{"formula": "Na₂O₃P", "sg": "C2/m", "xc": "r2SCAN", "E_form [eV atom⁻¹]": -2.30}
{"formula": "(001) tetragonal BiBrO surface", "sg": "P4/nmm", "xc": "the study of adsorption in HSE06+D4 (starting from r²SCAN+rVV10's structures)", "CO adsorption energy (HSE06+D4) [eV]": -0.17}
{"formula": "Nb₈Ni₂PdSb₄", "sg": "I4̄2m", "xc": "r2SCAN", "magnetic moment per atom [μB per atom]": 0.00}
{"formula": "RhGa5", "sg": "I4/mcm", "case": "(100) surface", "xc": "r2SCAN", "specific surface energy [J m⁻²]": 0.95}
{"formula": "(101̄0) BaCu₂Zn₃ surface", "sg": "P6/mmm", "xc": "r²SCAN+rVV10", "specific surface energy [J m⁻²]": 0.90}
{"formula": "AgCuCdSiTe4", "sg": "I-4", "xc": "HSE06", "Nv*K* for holes (HSE06)": 1.3, "HSE06 hole effective mass along the lightest direction [m_e]": 0.41, "maximum effective mass of holes over all directions with the HSE06 hybrid functional [m_e]": 0.49, "minimum vertical separation between the two highest valence bands near the VBM (HSE06) [eV]": 0.02, "assured Nv*K* for holes (HSE06)": 1.3, "assured hole DOS mass mdh calculated with the HSE06 hybrid functional [m_e]": 0.56}
{"formula": "(313̄) Hf₅N₅O₂ surface", "sg": "C2/m", "xc": "r2SCAN", "specific surface energy [J m⁻²]": 1.82}
{"formula": "Fe2CoGa", "sg": "F-43m", "xc": "r2SCAN", "lowest Drude plasma frequency in any crystal direction [eV]": 6.43, "ħω_p (largest principal component) [eV]": 6.43, "plasma frequency along the a axis [eV]": 6.43, "plasma frequency along the b axis [eV]": 6.43, "ħω_p,c [eV]": 6.43, "rms electron velocity at the Fermi level [10⁵ m/s]": 5.23}
{"formula": "(211) Se₅SnTl₂ surface", "sg": "I4/mcm", "xc": "r²SCAN+rVV10", "specific surface energy [J m⁻²]": 0.40}
{"formula": "(010) ordered Hf₀.₁₂₅Zr₀.₈₇₅ surface", "sg": "Immm", "xc": "r2SCAN", "remark": "on the Zr side of (010), next to Zr", "adsorption energy ΔE_ads of H₂O dissociated into neighboring fragments, calculated with r2SCAN [eV]": -3.33}
{"formula": "apatite-type As₃Ba₅FO₁₂", "xc": "r²SCAN+rVV10", "crystallographic density Dx [g cm⁻³]": 5.09, "formation energy ΔEcp relative to the most competing phases [meV per atom]": 13, "cohesive energy Ec [eV atom⁻¹]": 5.33}
{"formula": "Pd5HgP", "sg": "P4/mmm", "case": "(001) surface", "xc": "RPA, on RPBE's structures", "adsorption energy of OH in the random phase approximation [eV]": 0.54}
{"formula": "Ga2V3O8", "sg": "P63mc", "xc": "HSE06", "calculated Eg [eV]": 1.78}
{"formula": "(211) In₃₂OP₃₁ surface", "sg": "P4̄3m", "xc": "r²SCAN+rVV10", "specific surface energy [J m⁻²]": 1.03}
{"formula": "Ba₂P₂Se₆", "sg": "P2₁/c", "xc": "r2SCAN", "shear modulus G [GPa]": 12, "Young's modulus [GPa]": 31}
{"formula": "(023) N₂SiTi₄ surface", "sg": "Cmcm", "xc": "r2SCAN", "specific surface energy [J m⁻²]": 2.18}